Calculated properties

## the gas-phase dissociative ionization e⁻ + SiCl3(NH2) → SiCl2(NH2) + Cl⁺ + 2 e⁻
PBE0-D3(BJ)//ωB97X-D3(BJ) results
remark: not checked against measurements
0 K thermochemical limit for the reaction: 17.61 eV

## electron ionization of gaseous MoF$_4$(OH) with neutral loss of MoF$_4$ to leave OH⁺ and 2 free electrons
ωB97M-V//ωB97X-D3(BJ) results
remark: not checked against measurements
0 K thermochemical limit for the reaction: 16.25 eV

## thermal ALD of Ir on Ir(111) using Ir(acac)(CO)$_2$ and NH$_3$, doses: 10 Pa for 2 s then 100 Pa for 10 s, with 5 s purges, acac: acetylacetonate
a mean-field microkinetic model on r2SCAN+rVV10//rev-vdW-DF2 (worse than guessing on published processes) results
remark: this model missed its lab check; the model has no sink for the precursor's carbon, so any that stays limits growth; unlimited, CVD-like growth from an endless supply of gas, with solid C favoured
net Ir growth per cycle at 400 °C: 11 atoms/nm²

## 3C-silicon carbide, Pt$_{\mathrm{C}}$ defect, q = +1, 1 unpaired spin
DFT (PBEsol) results
remark: from a small supercell, whose images affect the defect strongly; rough, as it relaxed to another structure than r2SCAN's; that move may be an artifact of one k-point; rough, as its distortion may be an artifact of one k-point
Pt-Si bond length (3 nearest Si atoms): 2.23 Å
Pt–Si stretching force constant for the 3 nearest Si neighbors: 15.5 eV/Å²
distance between Pt and its 4th closest Si neighbour: 2.25 Å
k$_{stretch}$(Pt–Si) for the 4th nearest Si: 14.3 eV/Å²

## NiCp2 adsorbed on amorphous Al2O3 with 7.2 OH per nm², associative (non-dissociative) adsorption at 0.90 nm⁻²
r2SCAN+rVV10 results
remark: one small patch, and a learned potential made the glass; the surface is metastable, as it has a lower form
deformation energy of the substrate: 0.04 eV
molecular deformation energy on adsorption: 0.02 eV
interaction term of the adsorption energy, with adsorbate and surface in their deformed geometries: -0.91 eV
non-local van der Waals contribution to the adsorption energy: -0.50 eV

## loss of one H atom from adsorbed CHNH$_2$ to the Co(0001) surface, leaving CHNH* and H*
optB88-vdW//rev-vdW-DF2 results
remark: not checked against measurements
reaction energy relative to isolated adsorbed species, without coadsorbate interactions: -0.49 eV

## reaction RhF$_2$* + H* → RhF* + HF* on the Al/Rh-terminated RhAl(110) surface
harmonic transition-state theory on r2SCAN+rVV10//rev-vdW-DF2 results
remark: the same calculation in rev-vdW-DF2 missed its lab check on barriers; only an estimate, as no saddle converged; further bonds break past the saddle
base-10 logarithm of the per-site forward rate constant in s⁻¹ at 200 °C and unit coverages: -3.2
base-10 logarithm of the per-site forward rate constant in s⁻¹ at 300 °C and unit coverages: -0.2
base-10 logarithm of the per-site forward rate constant in s⁻¹ at 400 °C and unit coverages: 2.0
log10 of the backward rate constant in site⁻¹ s⁻¹ at 300 °C and unit coverages: 10.6

## an isolated pair of neutral Rh and Os atoms, lowest electronic state found, relative to the separate atoms
scalar-relativistic Hartree-Fock results
remark: not checked against measurements
V(r = 0.9 Å): 403.1 eV
V(r = 1 Å): 242.2 eV

## LaOsSi3 in I4mm, r2SCAN structure
HSE06 hybrid DFT results
ballistic-limit conductance per cross-sectional area, current crossing the (001) plane: 0.512 ×10¹⁵ S/m²
ballistic-limit conductance per cross-sectional area, current crossing the (100) plane: 0.359 ×10¹⁵ S/m²
ballistic-limit conductance per cross-sectional area, current crossing the (110) plane: 0.344 ×10¹⁵ S/m²
ballistic-limit conductance per cross-sectional area, current crossing the (101) plane: 0.391 ×10¹⁵ S/m²
ballistic-limit conductance per cross-sectional area, current crossing the (111) plane: 0.364 ×10¹⁵ S/m²

## diamond cubic Si in Fd-3m, B on Si's site next to In on Si's site, charge -1, spin 1/2, about C3v symmetry, nucleus: Si with 4 Si at 2.36 Å, 6.33 Å from the atom with the most spin, mean of 3 alike
HSE06 hybrid DFT results
remark: the isotropic part lacks core polarization
smallest-magnitude principal value of the ²⁹Si hyperfine tensor: -1.23 MHz
²⁹Si principal hyperfine coupling constant (intermediate in magnitude): -1.24 MHz
²⁹Si A-tensor eigenvalue of greatest magnitude: -5.25 MHz

## V_O defect in the interface region of Al$_2$O$_3$ on GaN(0001), 0.8 Å into the amorphous Al2O3 from interface 1, the Ga face, (0001), of GaN against Al2O3, total charge 0, reaction: the O vacancy + H2 → 2 H on its cations
HSE06 hybrid DFT results
remark: one path at one site in one model; not checked against measurements
forward reaction barrier: 1.25 eV
reverse barrier: 2.16 eV
reaction energy ΔE$_r$ (E$_{FS}$ − E$_{IS}$): -0.90 eV

## a free-standing (001) film of 12 cation layers cut from polar orthorhombic (Pca21) HfO2, polar axis c, with 1 × (OH⁻ added on the positive face and H⁺ added on the negative face) per 26 Å² cell
one-shot HSE06 on r2SCAN+rVV10 orbitals and geometries results
remark: not checked against measurements; rough, as the bare film leaves this phase
reaction energy ΔE per +/− charge pair deposited on the surfaces of the adsorbate-free slab, with H$_2$O as reactant (negative if downhill): -0.613 eV

## Ag at the Σ17 (410)[001] symmetric tilt grain boundary in fcc Cu, replacing Cu, 3.79 solute atoms per nm²
PBEsol + Landauer transport results
remark: the same calculation in r2SCAN missed its lab check on pure metals' clean boundaries; may not be converged
ΔRA relative to the clean boundary: 0.029 fΩ m²
Sharvin-corrected specific resistance: 0.157 fΩ m²
mean reflection coefficient for electrons: 15.2 %
Landauer conductance per unit cross-sectional area: 0.9658 ×10¹⁵ S/m²

## amorphous HfOF$_2$ (a-HfOF$_2$), reaction Hf(hfac)4* → Hf vacancy + Hf(hfac)4(g) at a top Hf atom (originally bonded to 6 F), in-plane supercell area: 1.39 nm2
rev-vdW-DF2//r2SCAN+rVV10 results
remark: not checked against measurements; a state may be metastable; crowded by its periodic images; one site of one small amorphous model
energy required for desorption of the etch product: 1.21 eV

## cubic Y2O3 in Ia-3, vacancy of O, charge 0
r2SCAN meta-GGA results
remark: leaves out electrons in basins with no nucleus
average partial charge from Bader analysis of 2 oxygen atoms 3.7 Å away from the defect center: -1.47 e
net Bader charge of one oxygen atom located 3.9 Å from the centre of the defect: -1.47 e
average partial charge from Bader analysis of 2 oxygen atoms 4.6 Å away from the defect center: -1.46 e

## silylation channel of the gas-phase Zn(C$_2$H$_5$)$_2$ + SiHCl$_3$ reaction leading to Zn(SiCl$_3$)(C$_2$H$_5$) + C$_2$H$_6$
ωB97M-V//ωB97X-D3(BJ) results
remark: not checked against measurements
ΔH‡ (298 K, singlet path, vs. separated reactants): 142.9 kJ/mol

## transfer of one hydrogen atom from adsorbed CH$_2$CHC to the Mo/N-terminated β-Mo$_2$N(001) surface to leave adsorbed CHCHC
rev-vdW-DF2 results
remark: not checked against measurements; the program warned about an electronic state
reaction energy relative to isolated adsorbed species, without coadsorbate interactions: 0.76 eV

## gaseous PO2Br, name: bromodioxophosphorus
r2SCAN-D4//ωB97X-D3(BJ) results
remark: not checked against measurements
vertical ionization energy: 11.44 eV
AIE: 11.42 eV
VEA: 0.86 eV
EA (adiabatic): 2.38 eV
anion VDE: 3.49 eV

## low-density amorphous InGaZnO$_4$ (5.24 g/cm³), Ga atom (neighbours O at 1.83, 1.84, 1.92 and 1.96 Å; nearest metal Zn at 3.12 Å; 1.78 Å from the defect) at an O vacancy (charge +2; the missing O was bonded to 2 Ga and 1 Zn; nearest metals Ga at 1.8 Å, Ga at 2.0 Å, Zn at 2.3 Å, Zn at 3.0 Å and Zn at 3.7 Å)
r2SCAN meta-GGA results
remark: not checked against measurements; a learned potential made the glass; includes a lasting rearrangement of the glass; without the cell's charged background, about 0.2 eV higher per unit of positive charge; with the core hole its sign may differ
Ga 1s binding energy shift in the initial-state approximation, relative to the Ga mean in the pristine film: 0.41 eV
ΔE$_B$(Ga 1s, initial state) with respect to the same site in the defect-free cell: 0.39 eV

## single Li atom on freestanding 1T-PtS$_2$ monolayer with two S vacancies at nearest sites on opposite faces
r2SCAN+rVV10 results
remark: this method missed its lab check; the empty opening is metastable
adsorption energy at the most stable site, relative to the isolated atom (positive = bound): 3.21 eV
E$_{TS}$ − E$_{free}$ atom for penetration through the sheet: -1.68 eV
formation energy at the most stable site, referenced to bulk Li: -1.59 eV
energy of the penetration transition state referenced to bulk Li: -0.06 eV
energy at the most stable site relative to an adatom on the pristine sheet: -0.98 eV
transition-state energy of through-layer migration, adatom on the pristine layer as reference: 0.55 eV

## gas-phase dissociative electron attachment e⁻ + InCl2(NEt2) → InCl2 + NEt2⁻
PBE0-D3(BJ)//ωB97X-D3(BJ) results
remark: not checked against measurements
0 K thermochemical limit for the reaction: 1.63 eV

## gas-phase reaction Al(Me-amd)(CH3)2 → Al(CH3NC(CH3)NCH2)(CH3)2 + H, Me-amd: N,N'-dimethylacetamidinate
r2SCAN+rVV10//PBE0-D3(BJ) results
remark: not checked against measurements
298 K enthalpy of reaction: 341.9 kJ/mol

## aqueous SiF$_3$-OSiH$_3$ + NH$_2$O⁻ reaction (Si–O cleavage, SiO$_2$ cluster model), explicit solvation by 3 further H2O, 1 mol dm⁻³ etchant, by an associative mechanism
PBE0-D3(BJ)/SMD//B3LYP-D4 results
remark: this method missed its lab check
ΔG of the reactant complex vs. separated reactants (25 °C): 49.1 kJ/mol
G(first intermediate, adduct) − G(separated reactants) at 25 °C: -41.1 kJ/mol
ΔG(TS2, Si–O formation + H transfer) vs. separated reactants at 25 °C: -19.8 kJ/mol
Gibbs energy ΔG of the 2nd intermediate (addition complex) relative to the infinitely separated reactants at 25 °C: -76.1 kJ/mol
G(TS3, Si-N breaking) − ΣG(isolated reactants) at 25 °C: -44.7 kJ/mol
ΔG(INT3, adduct) vs. separated reactants at 25 °C: -77.2 kJ/mol

## GaAl$_7$N$_8$ in Cm, #8, Hf$_{\mathrm{Ga}}$ defect, alloy with ordered site occupancies
HSE06 hybrid DFT results
d$_{min}$(Hf–N), q = +1: 2.01 Å
Δr(Hf) from the lattice site, q = +1: 0.07 Å
d$_{min}$(Hf–N), q = 0: 2.03 Å
Δr(Hf) from the lattice site, q = 0: 0.14 Å